With r2SCAN, we obtain for Zr5Mg4 (I4/mmm) an a-axis length of 9.505 Å, a c of 4.472 Å, a crystal density of 4.549 g/cc, a ⟨d_NN⟩ of 3.110 Å and a shortest interatomic distance d_min of 3.106 Å.
With r2SCAN, we obtain for GaCrF4 (C2/c) an a-axis length of 12.76 Å, a b lattice parameter of 4.879 Å and a c of 5.385 Å.
With r2SCAN, we obtain for Ir at the Au position in A15 AuTa3 (Pm-3n) (1 in every 8 substituted) an a-axis length of 5.202 Å, an average distance from the dopant site to its 12 nearest neighbors of 2.870 Å and a ΔV_atom/V_atom of -0.512 %.
With r2SCAN+D3(BJ), we obtain for P substituting for S (site 6 of 6) in NbSnS3Se (P3m1) (1 in 18) an a-axis length of 3.566 Å, a c of 23.82 Å, an average distance from the dopant site to its 3 nearest neighbors of 2.453 Å and a ΔV_atom/V_atom of -0.118 %.
Calculations on Si at the Cu position (site 2 of 2) in permingeatite (Cu3SbSe4) (1 in every 24 substituted) with r2SCAN yield an a-axis length of 5.669 Å, a c of 11.39 Å, an average distance from the dopant site to its 4 nearest neighbors of 2.299 Å and a ΔV_atom/V_atom of 1.095 %.
Calculations on ordered Sc0.75Al0.25N (Pmmn) with HSE06 yield an a-axis length of 3.095 Å, a b lattice parameter of 4.449 Å, a c of 12.37 Å, a crystal density of 4.247 g/cc, a ⟨d_NN⟩ of 2.157 Å and a shortest interatomic distance d_min of 2.102 Å.
With r2SCAN, we obtain for PbCoIrO6 (P-31m) an a-axis length of 5.033 Å, a c of 9.425 Å, a crystal density of 8.904 g/cc, a ⟨d_NN⟩ of 1.950 Å and a mean bond length at the Pb site for 6-fold coordination of 2.274 Å.
Calculations on Mo at the Ta position (site 2 of 3) in Ga2MnTa3C2 (P3m1) (1 in every 12 substituted) with r2SCAN yield an a-axis length of 3.095 Å, a c of 13.14 Å, an average distance from the dopant site to its 3 nearest neighbors of 2.160 Å and a ΔV_atom/V_atom of -0.381 %.